Calculated properties

LDA gives 2L WS₂ (3R, AbA/BcB) (at 8 GPa vertical pressure, sites listed from the bottom up, capitals for anions) (remark: not checked against measurements) a valence-band maximum (VBM) vs. vacuum above the slab of -5.086 eV and an energy of the conduction band bottom with the top-side vacuum level set to zero of -4.233 eV.